| Formula | Space group | Theory | Remark | Enthalpy of formation [eV per atom] | observed |
|---|---|---|---|---|---|
| InAl2As2Sb | Pm | DFT (LDA) | - | -0.28 | - |
| SnZn$_{4}$Te$_{5}$ | P3m1 | hybrid DFT (HSE06) | doubtful: it includes the strain energy of another functional's geometry | -0.47 | - |
| ScInGa2N4 | C2/m | PET-OMat-S (machine-learned potential) | - | -0.39 | - |
| CuInGeS$_{4}$ | I$\bar{4}$ | PET-OMAD-S+D3(BJ) (machine-learned potential) | - | -0.52 | - |
| Rb$_{2}$AlGaSiGe | Cm | r2SCAN-L | doubtful: it includes the strain energy of another functional's geometry | -0.19 | - |
| geikielite (MgTiO3) | R-3 | DFT (r2SCAN) | - | -3.29 | formation enthalpy = -1573 kJ/mol (geikielite, rhombohedral, 298 K) |
| Mg2PdO4 | Cmmm | DFT (r2SCAN) | - | -1.95 | - |
| Cd4S2TeSe | I-4m2 | DFT (r2SCAN) | - | -0.59 | - |
| Y$_{3}$LuGaB$_{3}$ | Cm | SG4 | - | -0.32 | - |
| HfPt$_{2}$S$_{5}$Se | P3m1 | DFT (LDA) | - | -0.90 | - |
| WNiB | Cmcm | r2SCAN+rVV10 | - | -0.28 | - |
| TiZrW$_{2}$Si$_{2}$ | I4mm | DFT (LDA) | - | -0.53 | - |
| CsInTe$_{2}$ | C2 | SOGGA | - | -0.61 | - |
| Ti$_{2}$PdAl$_{8}$ | P4/mmm | WC | - | -0.41 | - |
| AgInGeO4 | I-4 | DFT (r2SCAN) | - | -1.37 | - |
| InAl3P2Sb2 | P-4m2 | DFT (r2SCAN) | - | -0.37 | - |
| PdGaO$_{2}$ | R$\bar{3}$m | DFT (r2SCAN) | - | -1.43 | - |
| TiSe | Pnma | hybrid DFT (HSE06) | - | -1.25 | TiSe (phase not stated): formation enthalpy = -222 kJ/mol (298.15 K, provisional value, uncertainty 42 kJ/mol, phase homogeneity range uncertain, calorimetry) |
| Hf4Nb4NiPd3 | I4mm | DFT (r2SCAN) | - | -0.37 | - |
| TiMoSi$_{4}$ | C2/m | DFT (r2SCAN) | - | -0.41 | - |
| NaLi2Bi | Immm | hybrid DFT (HSE06) | - | -0.58 | - |
| Y$_{3}$ScAs$_{3}$S | Amm2 | r2SCAN+rVV10 | doubtful: it includes the strain energy of another functional's geometry | -1.94 | - |
| AlAsS4 | I-4 | hybrid DFT (HSE06) | doubtful: it includes the strain energy of another functional's geometry | -0.50 | - |
| YCuAg | C2/m | MACE-MPA-0 (machine-learned potential) | - | -0.29 | - |
| GaZrCN | R3m | r2SCAN+rVV10 | - | -0.53 | - |
| Y2LiSn | P4/mmm | PET-OMAD-S (machine-learned potential) | - | -0.49 | - |
| TiRu$_{2}$CN$_{2}$ | P$\bar{3}$m1 | hybrid DFT (HSE06) | - | -0.11 | - |
| La3Fe2RuCo6 | C2/m | SevenNet-0 (machine-learned potential) | - | -0.07 | - |
| Ca2SeTe | P-6m2 | DFT (r2SCAN) | - | -1.93 | - |
| MnSn$_{2}$ | I4/mcm | rev-vdW-DF2 | - | -0.02 | formation enthalpy = -27.4 kJ/mol (tetragonal, 298 K) |
| GaBP$_{2}$ | Cm | PET-OMAD-S (machine-learned potential) | - | -0.21 | - |
| PdAgAl$_{2}$ | P4/mmm | DFT-PBEsol | - | -0.50 | - |